DFT results

With DD-PBE0 on HSE06 geometries, we obtain for the lanthanum-carbon pair (La(Hf)–C(O)) in monoclinic hafnium oxide (charge 0, spin 1/2, on the O site with 4 Hf at a mean 2.20 Å, about C1 symmetry, nucleus: Hf with 6 O at 2.00 to 2.35 Å and 1 C at 2.13 Å, 2.13 Å from the atom with the most spin) a net spin on the atom (in its Voronoi cell) of 0.005 electrons.